Computed values

MnMoWNb (Imm2)
functional: PBEsol+DMFT
largest lasting magnetic moment of any d shell in the paramagnetic regime: 0.242 μB
largest equal-time local magnetic moment of any d shell: 1.959 μB
quasiparticle mass renormalisation: 1.178

CdCaK2Sb2 (P-4m2)
functional: PBEsol
cell volume per atom: 33.6 Å³ per atom